First-principles data

## AgSbO3 (Pn-3)
r2SCAN results
ΔH_f: -1.1 eV per atom

## Na6SrCaBi2O10 (C2)
HSE06 results
calculated smallest valence-to-conduction band separation at the same k-point: 3.10 eV
calculated band gap with SOC: 3.02 eV

## Mg25SnSe27 (I4mm)
r2SCAN+rVV10 results
volume per atom: 21 Å³/atom

## Ti6Sn3N4 (P-6m2)
r2SCAN results
volume per atom: 14 Å³/atom

## Cs2BaTe2 (P-3m1)
r2SCAN+rVV10 results
bulk modulus K: 18 GPa

## TiNi2Pt (P4/mmm)
r2SCAN results
bulk modulus K: 228 GPa

## Sr2CuO2Cl (R-3m)
r2SCAN results
bulk modulus K: 56 GPa

## Pr2TeSe2 (I-42d)
r2SCAN+rVV10 results
ΔH_f: -2.0 eV per atom

## In2GaAs3 (I-4m2)
r2SCAN results
magnetization M: 0.0 μB per atom

## LaZn2AlSi(110) slab (Imm2)
r2SCAN+rVV10 results
specific surface energy: 1.3 J/m^2

## Zr4Ru7As6(111) slab (Im-3m)
r2SCAN results
specific surface energy: 1.6 J/m^2

## NaCo2Si4 (R-3m)
r2SCAN results
density: 3.73 g/cm^3
energy relative to competing phases: 53 meV atom⁻¹
crystal binding energy relative to isolated atoms: 4.46 eV per atom
density of states at the Fermi energy: 0.20 per eV per atom